Calculated properties

Cd$_2$PCl in No. 160, neutral Va$_{Cl}$, 28-atom cell, from the pure elements by DFT (PBE) (remark: doubtful: it includes the strain energy of another functional's geometry) => defect formation energy 2.32 eV
rock-salt tin selenide, neutral Va$_{Sn}$, 32-atom cell, Se-rich by vdW-DF-cx (remark: doubtful: it includes the strain energy of another functional's geometry) => defect formation energy -0.08 eV
ordered Si$_{0.5}$Ge$_{0.5}$ in No. 156, neutral Ge$_{i}$, under +1.5% of biaxial strain in the (0001) plane ({111} on the underlying cubic axes), 24-atom cell, Ge-rich by DFT-LDA (remark: doubtful: it includes the strain energy of another functional's geometry) => defect formation energy 3.02 eV
fluorite ceria, neutral Va$_{Ce}$, 24-atom cell, Ce-rich by SCAN (remark: doubtful: it includes the strain energy of another functional's geometry) => defect formation energy 18.29 eV
hexagonal close-packed titanium, neutral Va$_{Ti}$, 36-atom cell, from the pure elements by DFT (PBE) => defect formation energy 2.10 eV [experiment: Ti (P63/mmc): vacancy formation energy 1.27 eV]
TiSnPb$_2$O$_6$ in No. 99, neutral Pb$_{Sn}$, 40-atom cell, from the pure elements by DFT (PBEsol) => defect formation energy 2.87 eV
PbTiBa$_2$O$_6$ in No. 99, neutral Va$_{Ba}$, 30-atom cell, from the pure elements by DFT (PBE) (remark: doubtful) => defect formation energy 8.52 eV
Na$_6$PBi in No. 187, neutral Va$_{Na}$ (11-fold site), 24-atom cell, from the pure elements by SevenNet-l3i5 (machine-learned potential) => defect formation energy 0.43 eV